DFT results

With DFT-r2SCAN, we obtain for orthorhombic Sc4PtGa3 in Pmm2, #25 a shear modulus of 48 GPa and a Young's modulus of 123 GPa.
With r2SCAN with independent particles and HSE06's gap, where absorption reaches 1 per μm, we obtain for tetragonal TiSn2O4 in P4_2/mbc, #135 (gap: HSE06, wavelength: 589, thickness: 500) (remark: by direct transitions alone, 0.05 eV above the indirect gap) a photon energy at which absorption reaches 1 per μm of 2.01 eV.